| Crystal | Space group | Method | Result |
|---|---|---|---|
| Mn2Pd5Pt2 | P-1 | r2SCAN | log moment slope with log volume 0.36; hydrostatic bulk modulus 178 GPa |
| TaV4W | F-43m | r2SCAN | formation energy -0.13 eV/atom |
| CuMn3O8 | R-3m | r2SCAN+U | formation energy -1.34 eV/atom |
| CaYPt4Sn2 | P-6m2 | r2SCAN | states at Fermi level with spin-orbit coupling 0.51 per eV per atom |